Computed values

| crystal | system | theory | remark | result |
|---|---|---|---|---|
| otherwise H-covered Si(110) | reaction SnH3* → SnH* + H2(g) (elimination from an adsorbed fragment; the group's H leaves with one of its own H atoms) at two bonded surface atoms (Si-SnH3 and Si-H), 1.25 nm² cell | transition-state theory on r2SCAN+rVV10 | not checked against measurements; a higher saddle may lie on the way; the surface rearranged as it relaxed | lg(k/s⁻¹) at 400 °C 3.6; lg(k/s⁻¹) at 600 °C 5.9; lg(k/s⁻¹) at 800 °C 7.3; lg(k/s⁻¹) at 1000 °C 8.3 |
| amorphous SiO<sub>2</sub> with a surface OH density of 4.1 nm⁻² | reaction O-H* + SiHCl3 → O-SiCl3* + H2 (first ligand exchange), periodic cell with a 1.45 nm² cross section | transition-state theory on HSE06-D3(BJ)//r2SCAN+rVV10 | r2SCAN+rVV10 missed its lab check on barriers; one patch of a glass that a learned potential made | log10(k/s⁻¹) from the adsorbed state at 300 °C 0.1; log10(k/s⁻¹) from the adsorbed state at 400 °C 1.7 |